DFT results

With RPBE+SOC, we obtain for a (11-20) film of Rh (about 8 Å thick) a workfunction of 4.3 eV.